First-principles data

1. monoclinic CoCu (C2/m): GGA-PBE mean bond length between the Co site and its 12 nearest neighbours 2.522 Å